Relaxed structures from a DFT study of the etch step (*Si)SiBr3 + HBr(g) → *SiH + SiBr4(g) (HBr breaking the last Si-Si back bond; once the site has reacted with 2 HBr) on Si(111), with one H on each top Si atom

They can include metastable forms, forms that only their symmetry keeps from distorting, and reference structures, such as a clean host or a free molecule. Many lattices were held, and may come from another functional. Learned potentials proposed many of the starting structures, and made any amorphous part.

A slab (3 Br, 19 H and 54 Si atoms), relaxed in r2SCAN+rVV10 with the first 27 atoms held:
76
Lattice="11.531 0 0 -5.7655 9.9861 0 0 0 25" pbc="T T F"
H 1.922 1.11 6
H 5.765 1.11 6
H 9.609 1.11 6
H 0 4.438 6
H 3.844 4.438 6
H 7.687 4.438 6
H -1.922 7.767 6
H 1.922 7.767 6
H 5.766 7.767 6
Si 1.922 1.11 7.496
Si 5.765 1.11 7.496
Si 9.609 1.11 7.496
Si 0 4.438 7.496
Si 3.844 4.438 7.496
Si 7.687 4.438 7.496
Si -1.922 7.767 7.496
Si 1.922 7.767 7.496
Si 5.766 7.767 7.496
Si 0 0 8.28
Si 3.844 0 8.28
Si 7.687 0 8.28
Si -1.922 3.329 8.28
Si 1.922 3.329 8.28
Si 5.766 3.329 8.28
Si -3.844 6.657 8.28
Si 0 6.657 8.28
Si 3.844 6.657 8.28
Si 9.609 3.307 10.628
Si 3.844 6.65 10.628
Si -3.82 6.659 10.593
Si -0.022 6.66 10.591
Si 1.928 9.981 10.623
Si 5.762 9.981 10.623
Si 3.844 0.082 10.665
Si 1.929 3.328 10.659
Si 5.759 3.327 10.66
Si -3.826 8.875 11.342
Si -0.016 8.877 11.339
Si 0.005 2.207 11.428
Si 7.685 2.207 11.43
Si -1.919 5.529 11.38
Si 1.887 5.564 11.371
Si 5.801 5.562 11.374
Si 3.846 8.864 11.416
Si 3.844 2.303 11.64
Si -0.004 8.799 13.649
Si -1.911 5.505 13.714
Si 1.804 5.545 13.698
Si 5.896 5.537 13.703
Si -3.838 8.789 13.653
Si 0.003 2.169 13.781
Si 7.688 2.17 13.785
Si 3.847 8.828 13.767
H 2.984 4.728 14.059
H 4.732 4.704 14.082
Si 3.841 2.13 14.176
Si 9.612 1.057 14.536
Si -0.038 4.396 14.52
Si 7.748 4.399 14.519
Si -1.917 7.721 14.463
Si 1.899 7.737 14.492
Si 5.789 7.729 14.498
Si 1.852 0.936 14.558
Si 5.833 0.943 14.56
H 1.657 0.64 16
H 6.022 0.638 16.001
H 9.614 1.063 16.031
H -0.068 4.474 16.008
H 7.786 4.482 16.007
H -1.915 7.764 15.957
H 1.786 7.81 15.977
H 5.898 7.799 15.983
Si 3.843 3.437 16.339
Br 3.808 5.656 16.663
Br 2.106 2.818 17.602
Br 5.633 2.875 17.554

A slab (4 Br, 20 H and 54 Si atoms), relaxed in r2SCAN+rVV10 with the first 27 atoms held:
78
Lattice="11.531 0 0 -5.7655 9.9861 0 0 0 27.5" pbc="T T F"
H 1.922 1.11 6
H 5.765 1.11 6
H 9.609 1.11 6
H 0 4.438 6
H 3.844 4.438 6
H 7.687 4.438 6
H -1.922 7.767 6
H 1.922 7.767 6
H 5.766 7.767 6
Si 1.922 1.11 7.496
Si 5.765 1.11 7.496
Si 9.609 1.11 7.496
Si 0 4.438 7.496
Si 3.844 4.438 7.496
Si 7.687 4.438 7.496
Si -1.922 7.767 7.496
Si 1.922 7.767 7.496
Si 5.766 7.767 7.496
Si 0 0 8.28
Si 3.844 0 8.28
Si 7.687 0 8.28
Si -1.922 3.329 8.28
Si 1.922 3.329 8.28
Si 5.766 3.329 8.28
Si -3.844 6.657 8.28
Si 0 6.657 8.28
Si 3.844 6.657 8.28
Si 9.608 3.319 10.604
Si 3.846 6.64 10.634
Si -3.844 6.673 10.593
Si 0.005 6.671 10.594
Si 1.93 9.974 10.624
Si 5.757 9.974 10.623
Si 3.844 0.061 10.682
Si 1.928 3.325 10.654
Si 5.759 3.326 10.654
Si -1.92 5.556 11.3
Si -0.007 2.208 11.389
Si 7.694 2.208 11.391
Si 1.901 5.549 11.405
Si 5.794 5.55 11.402
Si -3.84 8.878 11.391
Si -0.004 8.878 11.39
Si 3.844 8.852 11.422
Si 3.843 2.291 11.618
Si -1.918 5.539 13.598
Si -0.027 2.172 13.723
Si 7.715 2.174 13.726
Si 1.806 5.501 13.748
Si 5.885 5.491 13.743
Si -3.874 8.769 13.723
Si 0.024 8.781 13.721
Si 3.843 8.8 13.775
Si 3.84 2.034 14.126
H 4.74 4.648 14.163
H 2.962 4.688 14.193
Si 1.795 0.952 14.547
Si 9.61 1.04 14.511
Si -0.111 4.396 14.455
Si 7.807 4.398 14.456
Si -1.921 7.708 14.475
Si 1.922 7.689 14.536
Si 5.757 7.677 14.54
Si 5.889 0.961 14.552
H -0.351 4.463 15.92
H 8.047 4.47 15.921
H 1.539 0.866 16.011
H 6.14 0.867 16.015
H 9.611 1.078 16.005
H -1.918 7.641 15.967
H 1.865 7.728 16.026
H 5.811 7.714 16.03
Si 3.844 2.971 16.379
Br 5.581 4.138 17.127
Br 2.111 4.153 17.154
Br 3.831 1.139 17.671
H 3.491 6.363 17.972
Br 3.841 7.625 18.54

A slab (4 Br, 20 H and 54 Si atoms), relaxed in r2SCAN+rVV10 with the first 27 atoms held:
78
Lattice="11.531 0 0 -5.7655 9.9861 0 0 0 27.5" pbc="T T F"
H 1.922 1.11 6
H 5.765 1.11 6
H 9.609 1.11 6
H 0 4.438 6
H 3.844 4.438 6
H 7.687 4.438 6
H -1.922 7.767 6
H 1.922 7.767 6
H 5.766 7.767 6
Si 1.922 1.11 7.496
Si 5.765 1.11 7.496
Si 9.609 1.11 7.496
Si 0 4.438 7.496
Si 3.844 4.438 7.496
Si 7.687 4.438 7.496
Si -1.922 7.767 7.496
Si 1.922 7.767 7.496
Si 5.766 7.767 7.496
Si 0 0 8.28
Si 3.844 0 8.28
Si 7.687 0 8.28
Si -1.922 3.329 8.28
Si 1.922 3.329 8.28
Si 5.766 3.329 8.28
Si -3.844 6.657 8.28
Si 0 6.657 8.28
Si 3.844 6.657 8.28
Si 7.685 0.003 10.629
Si 1.917 3.334 10.634
Si 5.765 3.328 10.631
Si 9.606 3.329 10.628
Si -3.834 6.653 10.617
Si 0.011 6.659 10.627
Si 3.85 6.659 10.634
Si -1.928 9.984 10.621
Si 5.759 9.985 10.628
Si -0.003 2.218 11.412
Si 3.836 2.214 11.405
Si 7.685 2.221 11.418
Si -1.91 5.549 11.407
Si 1.931 5.552 11.434
Si 5.781 5.55 11.404
Si -3.85 8.87 11.403
Si -0.005 8.882 11.408
Si 3.839 8.877 11.42
Si 3.808 2.09 13.748
Si 5.886 5.585 13.744
Si -0.016 2.221 13.764
Si 7.681 2.228 13.768
Si -1.897 5.549 13.754
Si 1.817 5.644 13.784
Si -3.875 8.824 13.752
Si -0.031 8.915 13.754
Si 3.826 8.878 13.771
H 3.667 3.435 14.325
H 4.741 4.82 14.257
H 3.014 5.054 14.409
Si 1.876 1.037 14.482
Si 5.762 1.118 14.544
Si 9.597 1.109 14.532
Si -0.013 4.435 14.548
Si 7.747 4.443 14.533
Si -1.927 7.767 14.525
Si 1.868 7.838 14.54
Si 5.741 7.762 14.545
H 5.758 1.099 16.036
H 9.593 1.119 16.026
H -0.038 4.44 16.041
H 7.756 4.454 16.028
H -1.925 7.763 16.019
H 1.865 7.84 16.035
H 5.766 7.765 16.038
Br 1.893 1.043 16.737
Br 4.38 4.333 17.165
Si 5.299 3.625 19.035
Br 5.251 1.432 19.124
H 6.699 4.071 19.07
Br 4.219 4.471 20.749

A slab (4 Br, 20 H and 54 Si atoms), relaxed in r2SCAN+rVV10 with the first 27 atoms held:
78
Lattice="11.531 0 0 -5.7655 9.9861 0 0 0 27.5" pbc="T T F"
H 1.922 1.11 6
H 5.765 1.11 6
H 9.609 1.11 6
H 0 4.438 6
H 3.844 4.438 6
H 7.687 4.438 6
H -1.922 7.767 6
H 1.922 7.767 6
H 5.766 7.767 6
Si 1.922 1.11 7.496
Si 5.765 1.11 7.496
Si 9.609 1.11 7.496
Si 0 4.438 7.496
Si 3.844 4.438 7.496
Si 7.687 4.438 7.496
Si -1.922 7.767 7.496
Si 1.922 7.767 7.496
Si 5.766 7.767 7.496
Si 0 0 8.28
Si 3.844 0 8.28
Si 7.687 0 8.28
Si -1.922 3.329 8.28
Si 1.922 3.329 8.28
Si 5.766 3.329 8.28
Si -3.844 6.657 8.28
Si 0 6.657 8.28
Si 3.844 6.657 8.28
Si 9.61 3.309 10.627
Si 3.848 6.65 10.628
Si -3.821 6.655 10.596
Si -0.022 6.666 10.587
Si 1.928 9.983 10.621
Si 5.763 9.98 10.621
Si 3.838 0.079 10.665
Si 1.928 3.329 10.656
Si 5.759 3.325 10.661
Si -3.829 8.87 11.348
Si -0.017 8.882 11.337
Si 0.005 2.206 11.423
Si 7.686 2.207 11.43
Si -1.912 5.531 11.378
Si 1.886 5.568 11.359
Si 5.8 5.557 11.385
Si 3.845 8.865 11.409
Si 3.841 2.303 11.636
Si -0.007 8.804 13.645
Si -1.882 5.505 13.712
Si 1.821 5.549 13.683
Si 5.913 5.53 13.718
Si -3.84 8.776 13.661
Si 0.006 2.166 13.775
Si 7.695 2.17 13.784
Si 3.848 8.827 13.757
H 3.023 4.756 14.02
H 4.773 4.672 14.122
Si 3.836 2.122 14.168
Si 9.617 1.054 14.533
Si -0.009 4.391 14.519
Si 7.78 4.399 14.512
Si -1.91 7.718 14.468
Si 1.898 7.742 14.478
Si 5.779 7.723 14.505
Si 1.848 0.929 14.553
Si 5.834 0.947 14.56
H 1.645 0.645 15.995
H 6.006 0.647 16.005
H 9.621 1.055 16.028
H -0.028 4.461 16.009
H 7.847 4.474 15.997
H -1.895 7.761 15.96
H 1.784 7.813 15.962
H 5.867 7.802 15.989
Si 3.851 3.431 16.327
Br 3.721 5.648 16.667
Br 5.723 2.974 17.487
Br 2.213 2.718 17.666
H 6.508 5.543 18.043
Br 7.431 6.54 18.482

A slab (4 Br, 20 H and 54 Si atoms), relaxed in r2SCAN+rVV10 with the first 27 atoms held:
78
Lattice="11.531 0 0 -5.7655 9.9861 0 0 0 27.5" pbc="T T F"
H 1.922 1.11 6
H 5.765 1.11 6
H 9.609 1.11 6
H 0 4.438 6
H 3.844 4.438 6
H 7.687 4.438 6
H -1.922 7.767 6
H 1.922 7.767 6
H 5.766 7.767 6
Si 1.922 1.11 7.496
Si 5.765 1.11 7.496
Si 9.609 1.11 7.496
Si 0 4.438 7.496
Si 3.844 4.438 7.496
Si 7.687 4.438 7.496
Si -1.922 7.767 7.496
Si 1.922 7.767 7.496
Si 5.766 7.767 7.496
Si 0 0 8.28
Si 3.844 0 8.28
Si 7.687 0 8.28
Si -1.922 3.329 8.28
Si 1.922 3.329 8.28
Si 5.766 3.329 8.28
Si -3.844 6.657 8.28
Si 0 6.657 8.28
Si 3.844 6.657 8.28
Si 3.841 0.006 10.625
Si 7.69 0 10.626
Si 11.528 0 10.629
Si -1.921 3.331 10.627
Si 1.919 3.328 10.632
Si 5.77 3.331 10.629
Si -3.84 6.67 10.621
Si 0.006 6.659 10.626
Si 3.845 6.652 10.635
Si -0.002 2.218 11.418
Si 3.845 2.228 11.417
Si 7.691 2.219 11.412
Si 1.921 5.542 11.43
Si -1.921 5.555 11.397
Si 5.781 5.551 11.407
Si -3.844 8.886 11.423
Si -0.001 8.882 11.401
Si 3.843 8.872 11.411
Si 3.842 2.14 13.746
Si -1.933 5.573 13.739
Si 5.859 5.559 13.75
Si -0.001 8.882 13.743
Si -0.016 2.22 13.77
Si 7.698 2.217 13.76
Si 1.823 5.553 13.787
Si -3.856 8.884 13.777
Si 3.837 8.857 13.759
H 4.708 4.76 14.236
H 2.956 4.75 14.327
Si 1.909 1.122 14.543
Si 5.778 1.11 14.523
Si 9.606 1.087 14.526
Si -0.072 4.439 14.529
Si 7.736 4.433 14.525
Si -1.921 7.785 14.524
Si 1.907 7.773 14.531
Si 5.757 7.761 14.539
H 1.917 1.114 16.037
H 5.789 1.066 16.017
H 9.601 1.088 16.022
H 7.763 4.434 16.018
H -0.11 4.454 16.023
H -1.896 7.773 16.017
H 1.883 7.819 16.024
H 5.742 7.772 16.033
Br 4.743 3.837 17.211
Si 2.819 4.922 17.528
H 6.436 5.813 18.013
Br 7.522 6.612 18.477
Br 1.439 3.598 18.637
Br 3.239 6.762 18.682

A slab (4 Br, 20 H and 54 Si atoms), relaxed in r2SCAN+rVV10 with the first 27 atoms held:
78
Lattice="11.531 0 0 -5.7655 9.9861 0 0 0 27.5" pbc="T T F"
H 1.922 1.11 6
H 5.765 1.11 6
H 9.609 1.11 6
H 0 4.438 6
H 3.844 4.438 6
H 7.687 4.438 6
H -1.922 7.767 6
H 1.922 7.767 6
H 5.766 7.767 6
Si 1.922 1.11 7.496
Si 5.765 1.11 7.496
Si 9.609 1.11 7.496
Si 0 4.438 7.496
Si 3.844 4.438 7.496
Si 7.687 4.438 7.496
Si -1.922 7.767 7.496
Si 1.922 7.767 7.496
Si 5.766 7.767 7.496
Si 0 0 8.28
Si 3.844 0 8.28
Si 7.687 0 8.28
Si -1.922 3.329 8.28
Si 1.922 3.329 8.28
Si 5.766 3.329 8.28
Si -3.844 6.657 8.28
Si 0 6.657 8.28
Si 3.844 6.657 8.28
Si 3.845 0.011 10.632
Si 7.691 0 10.63
Si -1.922 3.33 10.629
Si 1.915 3.332 10.63
Si 5.775 3.332 10.631
Si -3.837 6.665 10.622
Si -0.006 6.667 10.622
Si 3.844 6.654 10.63
Si 5.764 9.981 10.625
Si -0.002 2.212 11.408
Si 3.845 2.24 11.425
Si 7.692 2.217 11.421
Si -1.921 5.551 11.412
Si 1.91 5.554 11.401
Si 5.778 5.552 11.403
Si -3.84 8.883 11.416
Si 0.001 8.885 11.419
Si 3.846 8.87 11.414
Si 1.831 5.558 13.74
Si 5.868 5.555 13.741
Si 3.846 2.103 13.758
Si -0.01 2.203 13.754
Si 7.705 2.216 13.773
Si -1.922 5.556 13.763
Si -3.847 8.864 13.766
Si 0.013 8.869 13.769
Si 3.848 8.852 13.763
H 2.978 4.754 14.222
H 4.721 4.758 14.236
Si 1.9 1.095 14.542
Si 5.793 1.101 14.548
Si 9.613 1.082 14.532
Si -0.037 4.421 14.504
Si 7.732 4.432 14.539
Si -1.915 7.773 14.535
Si 1.929 7.754 14.541
Si 5.768 7.752 14.54
H 3.8 3.357 15.751
H 1.897 1.092 16.036
H 5.784 1.092 16.041
H 9.624 1.083 16.026
H 0.006 4.384 16.011
H 7.709 4.454 16.03
H -1.922 7.77 16.029
H 1.93 7.763 16.033
H 5.777 7.76 16.033
Br 3.8 3.935 17.094
Si 0.217 3.988 18.391
Br -1.961 3.537 18.465
Br 0.515 6.178 18.613
Br 1.229 2.926 20.053

A slab (4 Br, 20 H and 54 Si atoms), relaxed in r2SCAN+rVV10 with the first 27 atoms held:
78
Lattice="11.531 0 0 -5.7655 9.9861 0 0 0 27.5" pbc="T T F"
H 1.922 1.11 6
H 5.765 1.11 6
H 9.609 1.11 6
H 0 4.438 6
H 3.844 4.438 6
H 7.687 4.438 6
H -1.922 7.767 6
H 1.922 7.767 6
H 5.766 7.767 6
Si 1.922 1.11 7.496
Si 5.765 1.11 7.496
Si 9.609 1.11 7.496
Si 0 4.438 7.496
Si 3.844 4.438 7.496
Si 7.687 4.438 7.496
Si -1.922 7.767 7.496
Si 1.922 7.767 7.496
Si 5.766 7.767 7.496
Si 0 0 8.28
Si 3.844 0 8.28
Si 7.687 0 8.28
Si -1.922 3.329 8.28
Si 1.922 3.329 8.28
Si 5.766 3.329 8.28
Si -3.844 6.657 8.28
Si 0 6.657 8.28
Si 3.844 6.657 8.28
Si 0.001 0 10.627
Si 3.845 -0.001 10.622
Si 7.691 0.001 10.629
Si -1.918 3.326 10.628
Si 1.921 3.33 10.632
Si 5.768 3.328 10.635
Si -0.006 6.662 10.618
Si 3.843 6.658 10.634
Si 7.679 6.652 10.625
Si 0.004 2.217 11.419
Si 3.845 2.215 11.413
Si 7.692 2.219 11.418
Si -1.924 5.548 11.399
Si 5.76 5.544 11.433
Si 1.911 5.555 11.402
Si -3.841 8.873 11.402
Si 0.003 8.879 11.409
Si 3.847 8.877 11.416
Si -1.905 5.549 13.742
Si 1.82 5.616 13.741
Si -3.83 8.875 13.746
Si 3.855 2.083 13.756
Si 0.013 2.217 13.771
Si 7.699 2.222 13.769
Si 5.892 5.614 13.785
Si 0.013 8.875 13.757
Si 3.855 8.876 13.766
H 3.856 3.437 14.33
H 3.012 4.94 14.272
H 4.745 4.942 14.421
Si 1.917 1.072 14.532
Si 5.799 1.078 14.535
Si 9.621 1.109 14.527
Si -0.021 4.438 14.52
Si 7.749 4.439 14.536
Si -1.91 7.765 14.515
Si 1.919 7.795 14.533
Si 5.798 7.808 14.537
H 1.921 1.039 16.025
H 5.788 1.071 16.031
H 9.617 1.106 16.023
H 7.769 4.446 16.032
H -0.055 4.465 16.011
H -1.915 7.759 16.011
H 1.909 7.79 16.028
H 5.811 7.828 16.033
Br 3.181 4.093 17.236
Br 0.245 2.454 18.49
Br 0.555 6.017 18.733
Si 1.645 4.114 18.806
Br 2.603 3.891 20.766

A slab (4 Br, 20 H and 54 Si atoms), relaxed in r2SCAN+rVV10 with the first 27 atoms held:
78
Lattice="11.531 0 0 -5.7655 9.9861 0 0 0 27.5" pbc="T T F"
H 1.922 1.11 6
H 5.765 1.11 6
H 9.609 1.11 6
H 0 4.438 6
H 3.844 4.438 6
H 7.687 4.438 6
H -1.922 7.767 6
H 1.922 7.767 6
H 5.766 7.767 6
Si 1.922 1.11 7.496
Si 5.765 1.11 7.496
Si 9.609 1.11 7.496
Si 0 4.438 7.496
Si 3.844 4.438 7.496
Si 7.687 4.438 7.496
Si -1.922 7.767 7.496
Si 1.922 7.767 7.496
Si 5.766 7.767 7.496
Si 0 0 8.28
Si 3.844 0 8.28
Si 7.687 0 8.28
Si -1.922 3.329 8.28
Si 1.922 3.329 8.28
Si 5.766 3.329 8.28
Si -3.844 6.657 8.28
Si 0 6.657 8.28
Si 3.844 6.657 8.28
Si 0.001 0.003 10.627
Si 3.845 0 10.623
Si 7.692 0.002 10.628
Si -1.919 3.328 10.628
Si 1.921 3.331 10.633
Si 5.767 3.328 10.635
Si -0.006 6.663 10.617
Si 3.842 6.659 10.634
Si 7.679 6.654 10.625
Si 0.003 2.219 11.42
Si 3.845 2.216 11.414
Si 7.692 2.22 11.418
Si -1.925 5.55 11.399
Si 5.761 5.545 11.43
Si 1.911 5.556 11.404
Si -3.842 8.875 11.403
Si 0.004 8.88 11.406
Si 3.848 8.878 11.415
Si -1.909 5.553 13.742
Si 1.819 5.618 13.744
Si -3.829 8.879 13.747
Si 3.856 2.084 13.757
Si 0.012 2.223 13.772
Si 7.7 2.223 13.769
Si 5.891 5.616 13.78
Si 0.013 8.876 13.753
Si 3.856 8.88 13.766
H 3.863 3.438 14.331
H 3.007 4.937 14.276
H 4.74 4.946 14.41
Si 1.914 1.077 14.534
Si 5.799 1.078 14.533
Si 9.622 1.111 14.529
Si -0.024 4.445 14.524
Si 7.746 4.441 14.536
Si -1.908 7.767 14.516
Si 1.92 7.799 14.531
Si 5.798 7.808 14.536
H 1.92 1.044 16.027
H 5.788 1.07 16.029
H 9.618 1.109 16.025
H -0.061 4.472 16.016
H 7.765 4.451 16.031
H -1.908 7.761 16.012
H 1.906 7.799 16.025
H 5.811 7.818 16.031
Br 3.188 4.127 17.221
Br 0.259 2.672 18.692
Br 0.692 6.229 18.707
Si 1.723 4.299 18.849
Br 2.764 4.161 20.774

A slab (4 Br, 20 H and 54 Si atoms), relaxed in r2SCAN+rVV10 with the first 27 atoms held:
78
Lattice="11.531 0 0 -5.7655 9.9861 0 0 0 27.5" pbc="T T F"
H 1.922 1.11 6
H 5.765 1.11 6
H 9.609 1.11 6
H 0 4.438 6
H 3.844 4.438 6
H 7.687 4.438 6
H -1.922 7.767 6
H 1.922 7.767 6
H 5.766 7.767 6
Si 1.922 1.11 7.496
Si 5.765 1.11 7.496
Si 9.609 1.11 7.496
Si 0 4.438 7.496
Si 3.844 4.438 7.496
Si 7.687 4.438 7.496
Si -1.922 7.767 7.496
Si 1.922 7.767 7.496
Si 5.766 7.767 7.496
Si 0 0 8.28
Si 3.844 0 8.28
Si 7.687 0 8.28
Si -1.922 3.329 8.28
Si 1.922 3.329 8.28
Si 5.766 3.329 8.28
Si -3.844 6.657 8.28
Si 0 6.657 8.28
Si 3.844 6.657 8.28
Si 9.611 3.321 10.605
Si 3.843 6.641 10.635
Si -3.844 6.674 10.591
Si 0.004 6.669 10.598
Si 1.927 9.974 10.623
Si 5.759 9.977 10.624
Si 3.844 0.061 10.683
Si 1.929 3.327 10.657
Si 5.758 3.329 10.652
Si -1.924 5.556 11.304
Si -0.005 2.211 11.396
Si 7.694 2.211 11.383
Si 1.9 5.549 11.416
Si 5.793 5.554 11.4
Si -3.84 8.877 11.393
Si -0.004 8.876 11.396
Si 3.845 8.856 11.417
Si 3.845 2.293 11.617
Si -1.934 5.542 13.603
Si -0.025 2.182 13.733
Si 7.717 2.181 13.714
Si 5.872 5.497 13.741
Si -3.878 8.771 13.726
Si 0.024 8.783 13.731
Si 1.799 5.507 13.764
Si 3.842 8.811 13.768
Si 3.845 2.037 14.123
H 4.719 4.66 14.147
H 2.943 4.687 14.227
Si 1.804 0.956 14.541
Si 5.896 0.969 14.544
Si 9.608 1.05 14.51
Si -0.125 4.408 14.464
Si 7.788 4.399 14.461
Si -1.925 7.711 14.48
Si 1.929 7.698 14.545
Si 5.748 7.683 14.544
H -0.383 4.489 15.925
H 8.005 4.456 15.93
H 1.571 0.86 16.005
H 6.162 0.889 16.005
H 9.596 1.092 16.002
H -1.928 7.646 15.972
H 1.9 7.738 16.038
H 5.786 7.723 16.035
Si 3.81 2.972 16.377
Br 5.476 4.228 17.131
Br 2 3.983 17.167
Br 3.915 1.113 17.668
H 1.429 0.842 18.378
Br 0.093 0.426 18.676

A slab (4 Br, 20 H and 54 Si atoms), relaxed in r2SCAN+rVV10 with the first 27 atoms held:
78
Lattice="11.531 0 0 -5.7655 9.9861 0 0 0 27.5" pbc="T T F"
H 1.922 1.11 6
H 5.765 1.11 6
H 9.609 1.11 6
H 0 4.438 6
H 3.844 4.438 6
H 7.687 4.438 6
H -1.922 7.767 6
H 1.922 7.767 6
H 5.766 7.767 6
Si 1.922 1.11 7.496
Si 5.765 1.11 7.496
Si 9.609 1.11 7.496
Si 0 4.438 7.496
Si 3.844 4.438 7.496
Si 7.687 4.438 7.496
Si -1.922 7.767 7.496
Si 1.922 7.767 7.496
Si 5.766 7.767 7.496
Si 0 0 8.28
Si 3.844 0 8.28
Si 7.687 0 8.28
Si -1.922 3.329 8.28
Si 1.922 3.329 8.28
Si 5.766 3.329 8.28
Si -3.844 6.657 8.28
Si 0 6.657 8.28
Si 3.844 6.657 8.28
Si 9.609 3.306 10.626
Si -3.819 6.661 10.59
Si -0.021 6.659 10.592
Si 3.845 6.65 10.628
Si 1.927 9.981 10.623
Si 5.762 9.981 10.622
Si 3.844 0.079 10.665
Si 1.93 3.327 10.66
Si 5.761 3.327 10.66
Si -3.827 8.876 11.344
Si -0.015 8.875 11.343
Si 0.005 2.206 11.428
Si 7.686 2.206 11.43
Si -1.921 5.528 11.375
Si 1.889 5.562 11.373
Si 5.804 5.564 11.37
Si 3.845 8.864 11.416
Si 3.846 2.302 11.637
Si -1.924 5.5 13.707
Si 1.798 5.544 13.701
Si 5.892 5.542 13.698
Si -3.833 8.791 13.655
Si -0.005 8.792 13.653
Si 0.003 2.168 13.783
Si 7.688 2.167 13.785
Si 3.846 8.827 13.768
H 2.968 4.718 14.076
H 4.717 4.717 14.06
Si 3.848 2.125 14.171
Si 9.612 1.056 14.537
Si -0.05 4.397 14.515
Si 7.736 4.395 14.519
Si -1.917 7.712 14.462
Si 1.901 7.734 14.497
Si 5.792 7.733 14.498
Si 1.856 0.939 14.561
Si 5.838 0.936 14.565
H 1.665 0.645 16.004
H 6.026 0.637 16.006
H 9.614 1.061 16.033
H -0.089 4.48 16.003
H 7.77 4.476 16.008
H -1.914 7.74 15.953
H 1.79 7.804 15.982
H 5.902 7.806 15.982
Si 3.856 3.452 16.32
Br 3.857 5.665 16.658
Br 5.591 2.839 17.582
Br 2.063 2.884 17.568
H 3.063 0.694 18.318
Br -2.226 9.359 18.592

A slab (4 Br, 20 H and 54 Si atoms), relaxed in r2SCAN+rVV10 with the first 27 atoms held:
78
Lattice="11.531 0 0 -5.7655 9.9861 0 0 0 27.5" pbc="T T F"
H 1.922 1.11 6
H 5.765 1.11 6
H 9.609 1.11 6
H 0 4.438 6
H 3.844 4.438 6
H 7.687 4.438 6
H -1.922 7.767 6
H 1.922 7.767 6
H 5.766 7.767 6
Si 1.922 1.11 7.496
Si 5.765 1.11 7.496
Si 9.609 1.11 7.496
Si 0 4.438 7.496
Si 3.844 4.438 7.496
Si 7.687 4.438 7.496
Si -1.922 7.767 7.496
Si 1.922 7.767 7.496
Si 5.766 7.767 7.496
Si 0 0 8.28
Si 3.844 0 8.28
Si 7.687 0 8.28
Si -1.922 3.329 8.28
Si 1.922 3.329 8.28
Si 5.766 3.329 8.28
Si -3.844 6.657 8.28
Si 0 6.657 8.28
Si 3.844 6.657 8.28
Si 9.609 3.307 10.626
Si -3.818 6.666 10.587
Si -0.019 6.654 10.595
Si 3.843 6.651 10.628
Si 1.926 9.98 10.623
Si 5.761 9.983 10.622
Si 3.847 0.079 10.665
Si 1.931 3.325 10.661
Si 5.761 3.33 10.658
Si -3.826 8.881 11.342
Si -0.013 8.871 11.344
Si 0.004 2.208 11.43
Si 7.685 2.206 11.425
Si -1.926 5.529 11.375
Si 1.892 5.558 11.382
Si 5.806 5.569 11.36
Si 3.845 8.865 11.417
Si 3.848 2.302 11.637
Si -1.952 5.504 13.706
Si 1.783 5.539 13.714
Si 5.872 5.55 13.685
Si -3.834 8.802 13.652
Si -0.003 8.783 13.655
Si -0.001 2.174 13.786
Si 7.684 2.167 13.777
Si 3.843 8.829 13.769
H 4.676 4.745 14.02
H 2.93 4.694 14.123
Si 3.854 2.125 14.17
Si 9.608 1.059 14.537
Si -0.08 4.406 14.512
Si 7.707 4.393 14.517
Si -1.925 7.715 14.462
Si 1.903 7.729 14.506
Si 5.793 7.741 14.491
Si 1.856 0.948 14.564
Si 5.841 0.93 14.555
H 1.673 0.646 16.006
H 6.04 0.636 15.996
H 9.606 1.066 16.032
H -0.133 4.494 15.999
H 7.73 4.467 16.007
H -1.922 7.747 15.954
H 1.797 7.797 15.992
H 5.909 7.814 15.975
Si 3.851 3.44 16.325
Br 3.962 5.65 16.665
Br 1.99 2.962 17.508
Br 5.501 2.729 17.649
H 2.834 0.706 18.342
Br -2.602 9.328 18.621
